Calculated properties

formula; space group; method; net magnetic moment μ [μB per atom]
PdCo2; P63/mmc; DFT-PBE; 1.34
CrBiMoSb3; Pm; DFT (LDA); 0.45